Q: What does r²SCAN give for Sr₈Rh₂P in No. 12?
A: The elastic constant (C46) is 3.2 GPa.

Q: What does r2SCAN+rVV10 give for Ba₇Fe₆S₁₄ in No. 15?
A: The elastic constant (C46) is -5.5 GPa.

Task: estimate the r²SCAN result for ZrCoIrAl in No. 216.
Answer: elastic constant (C11) 276 GPa, elastic constant (C12) 144 GPa and elastic constant (C44) 103 GPa

Task: estimate the r²SCAN result for Pt5Ag2Zn in I4/mmm.
Answer: elastic constant (C11) 246 GPa, elastic constant (C12) 177 GPa, elastic constant (C13) 169 GPa, elastic constant (C33) 240 GPa, elastic constant (C44) 76.1 GPa and elastic constant (C66) 73.3 GPa

Task: estimate the r²SCAN result for MoNi9Al2 in P4/mmm.
Answer: elastic constant (C11) 306 GPa, elastic constant (C12) 173 GPa, elastic constant (C13) 180 GPa, elastic constant (C33) 289 GPa, elastic constant (C44) 150 GPa and elastic constant (C66) 145 GPa

Task: estimate the r2SCAN+rVV10 result for La2Zr2O5Te2 in I4/mmm.
Answer: elastic constant (C11) 185 GPa, elastic constant (C12) 51.9 GPa, elastic constant (C13) 43.2 GPa, elastic constant (C33) 48.6 GPa, elastic constant (C44) 30.5 GPa and elastic constant (C66) 83.9 GPa

Q: What does r²SCAN give for TiPtAu in No. 129?
A: The elastic constant (C11) is 231 GPa, the elastic constant (C12) is 192 GPa, the elastic constant (C13) is 142 GPa, the elastic constant (C33) is 305 GPa, the elastic constant (C44) is 75.9 GPa and the elastic constant (C66) is 125 GPa.

Q: What does r2SCAN+rVV10 give for ethanenitrile in No. 36?
A: The elastic constant (C44) is 12.9 GPa, the elastic constant (C55) is 8.3 GPa and the elastic constant (C66) is 4.8 GPa.

Q: What does r2SCAN+U give for Zn3MnFe8O16 in P-4m2?
A: The elastic constant (C11) is 291 GPa, the elastic constant (C12) is 105 GPa, the elastic constant (C13) is 147 GPa, the elastic constant (C33) is 250 GPa, the elastic constant (C44) is 91.4 GPa and the elastic constant (C66) is 50.2 GPa.

Task: estimate the r²SCAN result for rubidium hexahydroxostannate(IV) in No. 148.
Answer: elastic constant (C15) -2.3 GPa

Q: What does r²SCAN give for Pd₃Bi in No. 59?
A: The elastic constant (C11) is 184 GPa, the elastic constant (C12) is 107 GPa, the elastic constant (C13) is 113 GPa, the elastic constant (C22) is 195 GPa, the elastic constant (C23) is 119 GPa and the elastic constant (C33) is 177 GPa.

Task: estimate the r²SCAN result for Ca₂LaSbO₆ in No. 14.
Answer: elastic constant (C11) 213 GPa, elastic constant (C12) 106 GPa, elastic constant (C13) 78.9 GPa, elastic constant (C22) 245 GPa, elastic constant (C23) 72.7 GPa and elastic constant (C33) 211 GPa

Task: estimate the r²SCAN result for CuAlW₂O₈ in No. 13.
Answer: elastic constant (C11) 321 GPa, elastic constant (C12) 136 GPa, elastic constant (C13) 136 GPa, elastic constant (C22) 293 GPa, elastic constant (C23) 141 GPa and elastic constant (C33) 277 GPa

Q: What does r2SCAN+rVV10 give for Sc₄AsTe₄ in No. 12?
A: The elastic constant (C46) is -4.8 GPa.

Task: estimate the r2SCAN+rVV10 result for C₁₃H₉BF₂N₂S in No. 9.
Answer: elastic constant (C11) 17.0 GPa, elastic constant (C12) 7.5 GPa, elastic constant (C13) 10.4 GPa, elastic constant (C22) 21.2 GPa, elastic constant (C23) 6.2 GPa and elastic constant (C33) 15.3 GPa

Task: estimate the r²SCAN result for ZrTi₂Pd₄P₄ in No. 6.
Answer: elastic constant (C44) 75.0 GPa, elastic constant (C55) 64.9 GPa, elastic constant (C66) 83.7 GPa, elastic constant (C15) 4.3 GPa, elastic constant (C25) -6.1 GPa and elastic constant (C35) 7.7 GPa

Q: What does r²SCAN give for Mn₄AuZnN₂ in No. 38?
A: The elastic constant (C44) is 76.1 GPa, the elastic constant (C55) is 72.2 GPa and the elastic constant (C66) is 63.3 GPa.

Q: What does r²SCAN give for BaRh₂(SeO₃)₄ in No. 13?
A: The elastic constant (C46) is 6.2 GPa.

Task: estimate the r²SCAN result for Sr₄O(SeO₃)Se₂ in No. 6.
Answer: elastic constant (C11) 108 GPa, elastic constant (C12) 29.1 GPa, elastic constant (C13) 27.9 GPa, elastic constant (C22) 87.3 GPa, elastic constant (C23) 46.1 GPa and elastic constant (C33) 65.7 GPa

Task: estimate the r2SCAN+rVV10 result for Sc₇CI₁₂ in No. 146.
Answer: elastic constant (C15) -1.7 GPa

Task: estimate the r²SCAN result for W3Mo in Cm.
Answer: elastic constant (C11) 507 GPa, elastic constant (C12) 227 GPa, elastic constant (C13) 190 GPa, elastic constant (C22) 510 GPa, elastic constant (C23) 192 GPa and elastic constant (C33) 545 GPa

Q: What does r²SCAN give for Y₃CrAl₃Ge₂ in No. 189?
A: The elastic constant (C11) is 159 GPa, the elastic constant (C12) is 39.2 GPa, the elastic constant (C13) is 52.9 GPa, the elastic constant (C33) is 177 GPa and the elastic constant (C44) is 86.2 GPa.

Q: What does r²SCAN give for YSc₂Zr in No. 12?
A: The elastic constant (C11) is 95.5 GPa, the elastic constant (C12) is 34.8 GPa, the elastic constant (C13) is 40.5 GPa, the elastic constant (C22) is 109 GPa, the elastic constant (C23) is 18.9 GPa and the elastic constant (C33) is 85.8 GPa.

Task: estimate the r2SCAN+rVV10 result for LaGaBiSb in No. 20.
Answer: elastic constant (C44) 30.2 GPa, elastic constant (C55) 58.2 GPa and elastic constant (C66) 31.7 GPa